Ge3C2 (Imm2, orthorhombic), pressure: 4 GPa by LDA → theoretical energy band gap 0.0 eV
BiGaSeTe2 (R3m) by PBE+D3(BJ) → atomic volume 28 Å^3/atom